Calculated properties

formula	space group	case	functional	remark	result
In$_{7}$SnAs$_{5}$Sb	P1, No. 1	far pair	PBEsol	-	interaction energy of the pair (negative for attraction) -0.037 eV
ordered In$_{0.8}$Al$_{0.2}$P$_{0.8}$Sb$_{0.2}$	I$\bar{4}$m2, No. 119	-	PBEsol	-	bulk modulus 64 GPa
Cs$_{2}$RuO$_{2}$Cl$_{4}$(100) slab	I4/mmm, No. 139	3.6 Å film	HSE06	-	surface energy 0.13 J/m2
CsMg$_{2}$Cd$_{2}$As$_{3}$	P4mm, No. 99	neutral point defect $\mathrm{V_{Cs}}$, 32-atom cell, from the pure elements	LAK	doubtful: it includes the strain energy of another functional's geometry	formation energy 3.03 eV
NaCd$_{4}$P$_{3}$(11$\bar{2}$0) slab	R$\bar{3}$m, No. 166	8.6 Å film	r2SCAN	-	mean distance to the nearest neighbour 2.593 Å; distance between the film's outermost nuclei 7.141 Å; shortest distance between two atoms 2.461 Å
Hf4Ir3Cu	Pmm2	Mn substituting for Cu, 1 in 4	optB88-vdW	-	density of states within about 0.4 eV of the Fermi level 0.673 states/eV per atom
ordered In$_{1.5}$Ga$_{1.5}$S$_{4}$	Imm2, No. 44	neutral point defect $\mathrm{V_{S}}$ (site 4 of 4), 28-atom cell, from the pure elements	r2SCAN	-	formation energy 1.83 eV
Sc$_{6}$In$_{2}$N	Fm$\bar{3}$m, No. 225	neutral point defect $\mathrm{V_{N}}$, 36-atom cell	PBEsol	-	density of states within about 0.4 eV of the Fermi level 0.958 states/eV per atom
TiMn$_{2}$O$_{6}$	P$\bar{3}$1m, No. 162	-	HSE06	not the ground state	calculated band gap 2.62 eV
Cd$_{2}$Zn$_{4}$S$_{3}$Te$_{3}$	P3m1, No. 156	point defect $\mathrm{Sb_{Cd}}$ (next to 3 S and 1 Te), 1 in 8	r²SCAN+rVV10	-	net spin moment of the cell 1 μB; largest spin moment on one atom 0.330 μB
Hf$_{3}$PTe$_{3}$(010) slab	P2$_{1}$/m, No. 11	9.6 Å film	HSE06	-	calculated band gap 0.00 eV
Nb$_{3}$TiC$_{2}$Sn$_{2}$	P3m1, No. 156	point defect $\mathrm{As_{Sn}}$ (next to 6 Nb and 6 Sn), 1 in 8	HSE06	-	density of states within about 0.4 eV of the Fermi level 0.360 states/eV per atom
ZrGeSSe$_{3}$	Cmc2$_{1}$, No. 36	sheet, 2 layers	r²SCAN+D3(BJ)	-	electron affinity 4.11 eV
Ga$_{3}$NP$_{2}$	Imm2, No. 44	neutral point defect $\mathrm{V_{Ga}}$ (next to 2 N and 2 P), 30-atom cell, from the pure elements	LDA	doubtful: it includes the strain energy of another functional's geometry	formation energy 3.88 eV
Mn2ZrWO8	Cmmm	(010) surface, 7.0 Å film	r²SCAN+rVV10	not the ground state	electron affinity 5.59 eV
Ca3Sc2HfAs6	C2/m	(010) surface, 17.7 Å film	r2SCAN	-	work function 4.23 eV
Pd$_{20}$Ag$_{3}$Au	I4/mmm, No. 139	-	HSE03	-	density of states within about 0.4 eV of the Fermi level 1.042 states/eV per atom
InGaWO$_{6}$	P$\bar{4}$2$_{1}$m, No. 113	point defect $\mathrm{Hg_{Ga}}$, 1 in 4	r2SCAN	-	lattice constant a 4.735 Å; lattice constant c 9.372 Å; mean distance from the doped site to its 6 nearest neighbours 2.223 Å; change in volume per atom 3.244 %
ordered Hf$_{0.5}$Zr$_{0.5}$N(11$\bar{2}$0) slab	P6$_{3}$/mmc, No. 194	6.3 Å film	PET-OMat-S (machine-learned potential)	-	surface energy 1.98 J/m2
ordered Cd$_{0.125}$Hg$_{0.375}$Zn$_{0.5}$Te	Pmm2, No. 25	neutral point defect $\mathrm{V_{Te}}$ (next to 1 Cd, 2 Hg and 1 Zn), 32-atom cell, from the pure elements	r²SCAN+SOC	doubtful: it includes the strain energy of another functional's geometry	formation energy 2.18 eV
Au$_{3}$AgBi$_{2}$In$_{2}$	Pmmm, No. 47	-	optB88-vdW	-	density of states within about 0.4 eV of the Fermi level 0.396 states/eV per atom
Cs$_{3}$F$_{2}$Cl(10$\bar{1}$0) slab	P$\bar{3}$m1, No. 164	11.4 Å film	HSE06	-	calculated band gap 5.35 eV
V$_{2}$W	I4/mmm, No. 139	neutral point defect $\mathrm{Vac_{W}}$, 27-atom cell	r²SCAN+D3(BJ)-ATM	-	density of states within about 0.4 eV of the Fermi level 1.219 states/eV per atom
infinite-layer LaNiO$_{2}$	-	point defect $\mathrm{Sn_{Ni}}$, 1 in 8	HSE06	-	density of states within about 0.4 eV of the Fermi level 0.057 states/eV per atom; spin polarisation near the Fermi level -91.12 %; net spin moment of the cell 2 μB; largest spin moment on one atom 1.318 μB